First-principles data

Calculations on the (11-20) surface of trigonal ordered Mg₀.₅Cd₀.₅Se (#156) (8.5 Å film) with LDA yield an ionization potential (IP) of 6.3 eV.
Calculations on the (11-20) surface of InS₂Tl-II (7.7 Å film) with HSE06 yield a theoretical band gap of 1.8 eV. Measurements on bulk InS2Tl (C2/c) find a band gap of 2.2 eV (indirect).